Computed values

gaseous Ru(CO)3(PH3), name: tricarbonyl(phosphine)ruthenium; ωB97M-V//ωB97X-D3(BJ); Ru 4d share of the extra electron's orbital in the relaxed anion 36 %; C 2p share of the extra electron's orbital in the relaxed anion 23 %; C 2s share of the extra electron's orbital in the relaxed anion 11 %; O 2p share of the extra electron's orbital in the relaxed anion 10 %; H 1s share of the extra electron's orbital in the relaxed anion 4 %; share of the extra electron's orbital in the relaxed anion that lies outside the free atoms' occupied shells 9 %
surface reaction CH2CHC(C)O_ads → CHCHC(C)O_ads + H_ads on single-crystal Ru(10-15); rev-vdW-DF2 (remark: not checked against measurements); reaction energy (each species adsorbed separately) 0.07 eV
RuAl(110) (clean surface), C atom (bonded to 2 H and 2 C; C-C 1.48 to 1.52 Å) of intact adsorbed Ru(EtCp)2, coverage 1.00 per nm²; PBEsol ΔSCF on r2SCAN+rVV10 geometries (remark: its lab check passed, but had no case like this; partly dissociated, with a bond stretched by over 18%; at best metastable, as a reacted form is lower); core-level C 1s binding energy (from the Fermi level, calibrated to one measured line) 285.14 eV
MoO2Cl2 adsorbate on the clean (111) surface of nickel, coverage 1.20 per nm², intact; rev-vdW-DF2 (remark: the same calculation in r2SCAN+rVV10 missed its lab check; at best metastable, as a reacted form is lower in r2SCAN+rVV10); adsorption energy (negative if bound) -1.78 eV
O interstitial in amorphous In-Zn-O (In:Zn = 2:1), at a site where it rests at charge 0 as a peroxide ion, with O bonded to In at 2.17 Å, In at 2.18 Å, and O bonded to In at 2.14 Å, In at 2.26 Å; HSE06 hybrid DFT (remark: a learned potential made the glass; not checked against measurements, and a related check on crystals missed; the RPA puts such levels lower in energy; one site in one model); transition level below conduction band (0/-2) 0.59 eV
initial complex of AlCl3 with Si2H6 on the gas-phase ligand-exchange pathway to AlHCl2 + SiH3SiH2Cl, singlet; r2SCAN-D4//ωB97X-D3(BJ) (remark: not checked against measurements); enthalpy at 298 K relative to the separated reactants -31.0 kJ/mol
wurtzite AlN [P63mc], C on N's site, charge -1, atom: N with 4 Al at 1.87 to 1.92 Å, 3.1 Å from the defect; r2SCAN ΔSCF (remark: such values missed their lab check); core-level N 1s binding-energy shift (relative to the perfect crystal) -0.63 eV; initial-state part of the N 1s shift (relative to the perfect crystal) -0.61 eV; final-state (screening) part of the N 1s shift (relative to the perfect crystal) -0.02 eV
near-interfacial In DB backed by one O and two As in the HfO2/InAs(001) heterostructure (In-terminated substrate), 0.3 Å into the InAs from interface 1, the upper cation-terminated (001) face of InAs against HfO2, total charge +1, reaction: In-H + H in a bond of the channel → bare In + H2; r2SCAN meta-GGA (remark: one path at one site in one model; the bonds that change differ from those named; only H's modes are counted; not checked against measurements); zero-point correction to the forward barrier (with hydrogen) -0.029 eV; zero-point correction to the forward barrier (with deuterium) -0.021 eV; zero-point correction to the reverse barrier (with hydrogen) -0.055 eV; zero-point correction to the reverse barrier (with deuterium) -0.039 eV; zero-point correction to the reaction energy (with hydrogen) 0.026 eV; zero-point correction to the reaction energy (with deuterium) 0.018 eV
tetragonal PdBaGe3 [I4mm], r2SCAN structure; r2SCAN + SOC + Boltzmann transport with a constant mean free path (remark: the same calculation in r2SCAN missed its lab check; the mean Hall coefficient's sign depends on the scattering that is assumed); ordinary weak-field Hall coefficient at 295 K (negative if electron-like) (field along a) -1.37 ×10⁻¹⁰ m³/C; ordinary weak-field Hall coefficient at 295 K (negative if electron-like) (field along c) 1.32 ×10⁻¹⁰ m³/C; ordinary weak-field Hall coefficient at 295 K (negative if electron-like) (averaged over directions) -0.471 ×10⁻¹⁰ m³/C
cubic aluminum (Al) [Fm-3m], defect pair of manganese and off-center fluorine, each replacing one aluminum atom,, 108-site supercell, 3.51 Å apart, on lattice sites 4.88 Å apart, sharing 2 host neighbours, F beside 3 Al; r2SCAN meta-GGA; magnetic moment of Mn 3.26 μB; magnetic moment of F 0.01 μB
corundum (alumina), F atom occupying an O lattice site paired with a Ga atom occupying an Al lattice site, charge -1, atom: F with 3 Al at 1.77 to 2.05 Å, 1 O at 2.21 Å and 1 Ga at 2.31 Å, part of the defect; PBEsol ΔSCF on r2SCAN geometries (remark: such values missed their lab check, which had only other elements); core-level F 1s binding-energy shift (relative to F on O's site at charge +1) -1.84 eV
reaction Sc(Me-amd)Cp2* → ScCp2* + Me-amd* on Al/Sc-terminated Al3Sc(111), Me-amd: N,N'-dimethylacetamidinate; harmonic transition-state theory on optB88-vdW//rev-vdW-DF2 (remark: the same calculation in rev-vdW-DF2 missed its lab check on barriers; only an estimate, as no saddle converged); log10 of the forward rate constant in s⁻¹ (200 °C) 9.9; log10 of the forward rate constant in s⁻¹ (300 °C) 10.3; log10 of the forward rate constant in s⁻¹ (400 °C) 10.6; log10 of the backward rate constant in s⁻¹ (300 °C, per site at unit coverages) 7.6; log10 of the reaction probability per collision from the gas (300 °C) 0.0
the reaction Ta(C2H5)F4* → Ta(C2H4)F4* + H* on Al-terminated Al3Ta(110); harmonic transition-state theory on rev-vdW-DF2 (remark: this method missed its lab check on barriers; the barrier may be too low, as DFT didn't follow the whole path); log10 of the forward rate constant in s⁻¹ (200 °C) 5.3; log10 of the forward rate constant in s⁻¹ (300 °C) 6.6; log10 of the forward rate constant in s⁻¹ (400 °C) 7.5; log10 of the backward rate constant in s⁻¹ (300 °C, per site at unit coverages) 8.4
amorphous SiO2 film surface with an areal OH density of 4.1/nm², Mo(CO)6 adsorbed on a full inhibitor layer of acetic acid (bound by AcOH + OH* → C2H3O2* + H2O; 3.4 per nm²), less one molecule per cell,, 1.45 nm² cell; optB88-vdW//r2SCAN+rVV10 (remark: not checked against measurements; one patch of a glass that a learned potential made; the slab has a lower form); molecular adsorption energy (negative if bound) -0.78 eV
boron–cesium neutral-atom pair in isolation, lowest electronic state found, classical scattering by the repulsive part of the potential, by centre-of-mass energy; scalar-relativistic MP2 (remark: not checked against measurements); momentum-transfer cross section (at 100 eV) 3.11 Å²; momentum-transfer cross section (at 300 eV) 1.66 Å²
amorphous InGaZnO_x (In/Ga/Zn molar ratio 5/1/6), O atom (bonded to 4 Zn; 2.62 Å from the defect) at an O vacancy (charge 0; the missing O was bonded to 1 In, 1 Ga and 2 Zn; nearest metals Ga at 1.7 Å, In at 1.8 Å, Zn at 1.9 Å, Zn at 2.8 Å and Zn at 2.9 Å); LAK on r2SCAN geometries (remark: such values missed their lab check; a learned potential made the glass); quadrupole coupling C_Q of ¹⁷O -2.18 MHz
Al-doped rutile TiO2 with 2 Al replacing Ti and 1 O vacancy per 8 formula units, lowest arrangement found, (110) film strained 50% of the way to the lattice of IrO2, space group Cm, the ideal rutile cell's axes a ≤ b; DFT-LDA (remark: not checked against measurements; undoped rutile TiO2 comes out much too soft; includes local shifts around the defects); mean polar displacement of Ti along a 0.032 Å; mean polar displacement of Ti along b 0.032 Å; mean polar displacement of Ti along c 0.078 Å; ionic polarization from formal charges 14.3 μC/cm²
monoclinic zirconia [P21/c], Hg atom occupying a Zr lattice site, net spin 0 μB at charge 0 and 1 μB at charge -1, in a metastable form at charge 0; r2SCAN meta-GGA (remark: a lower electronic state was found; one charge is never the lowest (negative U); the host also self-traps holes; such energies were too low in their lab check); vertical photoionization energy (hole release from charge 0) 1.30 eV
aqueous cleavage of the Si-Si bond of SiH2(OH)-SiH2PH2 (a cluster model of phosphorus-doped silicon) by water, 3 further explicit waters, in pure water, direct path with no adduct; r2SCAN-D4/SMD//B3LYP-D4 (remark: this method missed its lab check); Gibbs energy barrier at 25 °C (largest rise from the reactants or any minimum reached first) 100.3 kJ/mol; log10 of the Eyring rate per bond in s⁻¹ (25 °C, in pure water) -4.8
diamond-cubic Ge [Fd-3m], interstitial Ti, in its lowest form at each charge; HSE06 hybrid DFT; lowest principal value of the elastic dipole (positive if it expands the crystal) (charge +2, Fermi level at the valence band top) 7.2 eV; middle principal value of the elastic dipole (positive if it expands the crystal) (charge +2, Fermi level at the valence band top) 7.2 eV; highest principal value of the elastic dipole (positive if it expands the crystal) (charge +2, Fermi level at the valence band top) 7.8 eV
a-GaZnO (Ga:Zn = 5:1), Ga atom (bonded to 5 O; 3.71 Å from the defect) at interstitial H (charge +1; as a hydroxyl; nearest metals Ga at 2.4 Å, Ga at 2.6 Å, Ga at 2.6 Å, Ga at 2.8 Å and Ga at 3.4 Å); r2SCAN meta-GGA (remark: not checked against measurements; a learned potential made the glass; includes a lasting rearrangement of the glass; without the cell's charged background, about 0.2 eV higher per unit of positive charge; with the core hole its sign may differ); initial-state Ga 1s binding-energy shift (relative to its element's mean in the defect-free film) 0.06 eV; initial-state Ga 1s binding-energy shift (relative to the same atom without the defect) 0.22 eV
c-silicon, substitutional Al atom paired with a substitutional Pt atom, charge 0, spin 1/2, about C1 symmetry, nucleus: Pt with 3 Si at 2.34 to 2.35 Å and 1 Al at 2.44 Å, part of the defect, 2.35 Å from the atom with the most spin; DD-PBE0 on HSE06 geometries (remark: transition-metal guests' couplings missed their lab check; much of the isotropic part may be the PAW potential's error; the orbital term is left out, and may be large); isotropic ¹⁹⁵Pt hyperfine coupling a -220 MHz
GaMe3 adsorbed on hydroxylated bixbyite Y2O3(111), with 3.1 bridging OH per nm², coverage 0.52 per nm², intact; HSE06-D3//r2SCAN+rVV10 (remark: not checked against measurements); adsorption energy (negative if bound) -2.14 eV
cubic vanadium (V) [Im-3m], neutral monovacancy; PBEsol on rescaled r2SCAN geometries (remark: not checked against measurements; run without spin, though r2SCAN would give the crystal moments); formation energy 2.57 eV [measured: V (bcc, Im-3m): vacancy formation energy 2.1 eV]
gaseous TiCl3(NHMe), name: trichloro(methylamido)titanium; binary-encounter-Bethe (BEB) theory on Hartree-Fock orbitals with an ωB97M-V threshold (remark: not checked against measurements; Hartree-Fock's electronic state may differ from DFT's); total electron-impact ionization cross section at 70 eV 16.7 Å²; total electron-impact ionization cross section at 100 eV 16.3 Å²; total electron-impact ionization cross section at 200 eV 13.0 Å²; total electron-impact ionization cross section at 500 eV 7.61 Å²; total electron-impact ionization cross section at 1000 eV 4.61 Å²
clean molybdenum (110) surface, reaction hexyne → C6H9* + H* (by C-H scission; hexyne = 3-hexyne), 1.12 nm² cell, gas at 10 Pa; transition-state theory on rev-vdW-DF2//r2SCAN+rVV10 (remark: this method missed its lab check on sticking probabilities; assumes that the H is carried off); log10 of the net rate per site in s⁻¹, ignoring competing reactions (150 °C) 4.5; log10 of the net rate per site in s⁻¹, ignoring competing reactions (250 °C) 4.4; log10 of the net rate per site in s⁻¹, ignoring competing reactions (350 °C) 4.4; log10 of the net rate per site in s⁻¹, ignoring competing reactions (450 °C) 4.3
gaseous GeMe2I2⁻, doublet, anion of: diiododimethylgermane; ωB97X-D3(BJ); zero-point energy 2.015 eV
the aqueous cleavage of the Zr-O bond of ZrF3-OZr(OH)3 (a cluster model of ZrO2) by H2O2 (keeping its O-O bond), 3 further explicit waters, etchant at 1 mol/L, a path on which the metal first binds the new group; PBE0-D3(BJ)/SMD//B3LYP-D4 (remark: this method missed its lab check; in ωB97M-V/SMD it lies below a neighboring minimum, so is no barrier from that side; includes the metal's uptake of water; the metal may hold too few waters; forms with a further bridge, which can be much lower, were left out); Gibbs energy of the third transition state relative to the separated reactants (Zr-O forms and H transfer, 25 °C) -81.3 kJ/mol
O dangling bond (backed by one Si) near the interface of SiO2 on Si(001), 4.0 Å into the amorphous SiO2 from interface 1; HISS (remark: one site in one model; shallow levels aren't counted; a metastable neutral radical may be missing); stable charge across the gap of Si -1 e
Ge-alloyed polar Pca2₁ Hf0.5Zr0.5O2 with Ge on 6.25% of cation sites, (001) film at 0% biaxial strain, one quasi-random Hf15Zr15Ge2O64 cell, lowest unconstrained path found for polarization reversal in 32 formula units; r2SCAN+rVV10; volume per cation site (at the transition state) 33.56 Å³; calculated band gap (at the transition state) 4.67 eV
extra H atom at the dangling bond of a C atom bound to three Si atoms near the interface in model 3 of SiO2 on the (0001) and (000-1) faces of 4H-SiC, 0.9 Å into the 4H-SiC from interface 2, the C face, (000-1), of 4H-SiC against SiO2; HSE06 hybrid DFT (remark: one site in one model; a lower structure may be missing; this method missed its lab check); binding energy (positive if bound) relative to a free H atom (charge 0 before and after) 4.37 eV; binding energy (positive if bound) relative to a free H atom (Fermi level at the VBM of 4H-SiC) 4.37 eV; binding energy (positive if bound) relative to a free H atom (Fermi level at mid-gap of 4H-SiC) 4.37 eV; binding energy (positive if bound) relative to a free H atom (Fermi level at the CBM of 4H-SiC) 3.03 eV
orthorhombic PtNbSi [Pnma], r2SCAN structure, axes b < a < c; HSE06 + Boltzmann transport with a constant mean free path (remark: the same calculation in r2SCAN missed its lab check); apparent carrier density from the size of the mean Hall coefficient at 295 K 1.45 ×10²² cm⁻³; Hall mobility at 295 K per nm of mean free path 2.05 cm²/(V s)